First-principles data

crystal; symmetry; case; functional; result
ordered PbS0.5Se0.5; Amm2; -; rev-vdW-DF2; "lattice constant a 4.385 Å; length of lattice vector b 4.217 Å; unit-cell parameter c 11.85 Å; ρ_calc 7.961 g/cc; mean nearest-neighbour distance 2.775 Å"
PdPtSe4O10; P-1; +2.4% uniaxial strain along [001]; rVV10; "lattice constant a 5.690 Å; length of lattice vector b 6.726 Å; unit-cell parameter c 7.243 Å; ρ_calc 5.380 g/cc; mean nearest-neighbour distance 1.787 Å; shortest bond length from Pd to its first coordination sphere 2.061 Å"
In2PBi; R3m; -; PBEsol; "lattice constant a 4.427 Å; unit-cell parameter c 22.10 Å; ρ_calc 6.235 g/cc; mean nearest-neighbour distance 2.642 Å; shortest bond length from Bi to its first coordination sphere 2.829 Å; longest Bi–X distance (X = first-shell neighbor) 2.912 Å"
MnCoPt6; P4/mmm; -; r2SCAN; "lattice constant a 3.886 Å; unit-cell parameter c 7.828 Å; ρ_calc 18.04 g/cc; mean nearest-neighbour distance 2.740 Å"
Cd2Zn4S3Te3; Cm; -; r2SCAN; "lattice constant a 13.85 Å; length of lattice vector b 4.182 Å; unit-cell parameter c 11.81 Å; ρ_calc 5.190 g/cc; mean nearest-neighbour distance 2.462 Å; β (conventional cell) 115.5 degrees"
NbWV2O8; Imm2; -; PBEsol; "lattice constant a 6.626 Å; length of lattice vector b 6.662 Å; unit-cell parameter c 5.805 Å; ρ_calc 6.566 g/cc; mean nearest-neighbour distance 1.950 Å"
Fe3SeTe2; P4mm; -; PBE+D3(BJ); "lattice constant a 3.564 Å; unit-cell parameter c 18.23 Å; ρ_calc 7.196 g/cc; mean nearest-neighbour distance 2.471 Å; shortest bond length from Te to its first coordination sphere 2.562 Å; longest Te–X distance (X = first-shell neighbor) 2.572 Å"
ordered InP0.25As0.25Sb0.5; Ama2; -; LDA; "lattice constant a 8.776 Å; length of lattice vector b 8.780 Å; unit-cell parameter c 12.34 Å; ρ_calc 5.648 g/cc; mean nearest-neighbour distance 2.607 Å"
RbMg4ScAs4; P2/m; +3% biaxial strain in the (001) plane; PBEsol; "lattice constant a 7.268 Å; length of lattice vector b 4.453 Å; unit-cell parameter c 7.494 Å; ρ_calc 3.610 g/cc; mean nearest-neighbour distance 2.714 Å; shortest bond length from Rb to its first coordination sphere 3.164 Å"
ordered InP0.375As0.625; Amm2; Amm2 order with 42% unlike pairs; r2SCAN; "lattice constant a 4.265 Å; length of lattice vector b 17.06 Å; unit-cell parameter c 12.06 Å; ρ_calc 5.246 g/cc; mean nearest-neighbour distance 2.592 Å"
ordered In0.75Ga0.25Se0.75S0.25; P3m1; +2.4% biaxial strain in the (0001) plane; PBE+D3(BJ); "lattice constant a 4.023 Å; unit-cell parameter c 16.01 Å; ρ_calc 5.055 g/cc; mean nearest-neighbour distance 2.608 Å; shortest bond length from S to its first coordination sphere 2.566 Å; longest S–X distance (X = first-shell neighbor) 2.566 Å"
Sr5Rh12Co2C10; Fmmm; -; PBE; "lattice constant a 5.467 Å; length of lattice vector b 9.582 Å; unit-cell parameter c 29.12 Å"